First-principles data

formula	space group	theory	lightness in the CIE L*a*b* color space	CIELAB a*	yellowness (b*)	chroma C*
ScZrZn4	Immm, no. 71	r2SCAN	75	3	7	7
Y4GePSe2	P2/m, no. 10	r2SCAN	62	2	2	2
Ba4RhAg2	C2/m, no. 12	r2SCAN	75	0.00	0.00	0.00
ScIr5	Cmmm, no. 65	r2SCAN	85	0.00	3	3
Ag3Ga3Sn	P63/mmc	r2SCAN	90	3	0.00	3
YIrSn3	I4mm, no. 107	r2SCAN	80	1	0.00	1
La2YInC	P4/mmm	r2SCAN	76	-2	4	5
Sc2Ni6Ga	C2/m, no. 12	r2SCAN	81	1	2	2
La4Ag3	I4/mmm	r2SCAN	81	0.00	6	6
SrRh2Sb2	I4/mmm, no. 139	r2SCAN	73	1	6	6
DyGa2	P6/mmm	r2SCAN	74	1	2	2
Mg6Rh	Cmcm, no. 63	r2SCAN	86	1	-2	2
SrRu2IrGa4	R-3m	r2SCAN	73	-2	2	3
Ta4SnGeC2	P-6m2, no. 187	r2SCAN	76	1	3	3
Pu3BiH3	Pm-3n	r2SCAN	61	5	-4	6
Y2Pt3GaGe4	P-4m2, no. 115	r2SCAN	76	1	0.00	1
CeNi5B2	Immm	r2SCAN	84	1	3	3
Ti3Ir2Ga3	P-62m, no. 189	r2SCAN	80	4	5	6
Sr2CaSn6	C2/m, no. 12	r2SCAN	81	0.00	1	1
Mg3RhIn3	C2/m, no. 12	r2SCAN	85	0.00	-1	1
CaAu2Ge2	I4/mmm, no. 139	r2SCAN	73	-2	-8	9
Mg14BiSb	P-6m2, no. 187	r2SCAN	93	-2	0.00	2
Ca2Ni6GeC	R-3m, no. 166	r2SCAN	76	3	7	8
Pt2Zn3Ge2	P6_3/mmc, no. 194	r2SCAN	82	2	-2	3